Calculated properties

Task: estimate the HSE result for Ga2BAs3 (space group #44).
Answer: calculated smallest direct gap 1.379 eV